First-principles data

Br-Si(100)(2×1) with one Si-Br bond on each dimer atom, recoil ejection of Si from the surface, kick along the outward normal to the Si atom, which has 4 Si-Si bonds to the surface and lies 3.31 Å below the highest atom, 1.18 nm² cell at 0 K, one trajectory after a recoil of 17.93 eV by r²SCAN molecular dynamics → outward normal displacement of Si at t = 116.45 fs 6.55 Å